Calculated properties

Calculations on a self-trapped electron polaron in K2NiF4-type Ca2O4Si with r²SCAN (remark: no self-trapped carrier was found) yield a trapping energy of 0.00 eV. With r²SCAN, we obtain for the (001) facet of BaCa4Cu2N4 (P4/ncc, No. 130) (4 Ca termination above 4 N, from the bulk band edges) an electron affinity of 1.74 eV. With r2SCAN with HSE06 band edges, we obtain for Co substituting for Be in beta-BeO a zero phonon line (hole capture at charge -1) of 6.25 eV, a relaxation energy (hole capture at charge -1) of 1.16 eV, a mean phonon energy (hole capture at charge -1) of 103 meV, a lower bound on the Huang Rhys factor (hole capture at charge -1) of 11.2, a classical barrier to nonradiative capture (hole capture at charge -1) of 5.62 eV and an emission peak if radiative (hole capture at charge -1) of 5.10 eV. With HSE, we obtain for Co substituting for Ti in O4SiTi (F-43m, No. 216) (remark: further charges may be stable) a transition level above valence band (0/-1) of 2.31 eV, a transition level below conduction band (0/-1) of 3.55 eV, a transition level above valence band (-1/-2) of 4.83 eV and a transition level below conduction band (-1/-2) of 1.02 eV.